Mo2KSbO8 (P-1, no. 2) was studied in r2SCAN shifted to the HSE06 gap, where its refractive index at 589 nm for light polarized at 29° to b equals 2.07, its refractive index for 589 nm light polarised at an angle of 32° to the a-axis equals 2.16 and its n (λ = 589 nm, E at 39° to c) equals 2.31.
IrNi2Ba2 (R-3m, no. 166) was studied in r2SCAN+rVV10, where its Ba 5d PDOS at EF (states/eV/Ba atom) equals 0.51, its Ni 3d PDOS at EF (states/eV/Ni atom) equals 0.32 and its Ir 5d PDOS at EF (states/eV/Ir atom) equals 0.37.
Within r2SCAN shifted to the HSE06 gap, LiMg4Fe2H13 (P63/mmc) is found to have a RI at 589 nm (polarization ⊥ c) of 2.03 and a refractive index n in the crystallographic c direction at λ = 589 nm of 1.97.
ScCuKS3 (P21/m, no. 11) was studied in r²SCAN, where its interband ε2 at 3 eV equals 3.4 and its interband ε2 at 5 eV equals 5.6.
Within r2SCAN+U, Sr2MnCrO6 (Fm-3m) is found to have a V/N of 11.1 A^3/atom.
Within r²SCAN, Ni4Mg8Ca (I4/mmm, no. 139) is found to have a mean Bader atomic volume of calcium of 14.9 Å3, a mean Bader atomic volume of magnesium of 8.5 Å3 and a mean Bader atomic volume of nickel of 36.5 Å3.
Within r²SCAN, BaCoZn2Ge (P4/mmm) is found to have a Ba atomic magnetic moment μ(Ba) of 0.07 μ_B and a Co atomic magnetic moment μ(Co) of 0.78 μ_B.
Within r²SCAN, MgCdPdO4 (Imma) is found to have a conduction-band effective mass of 0.65 m₀.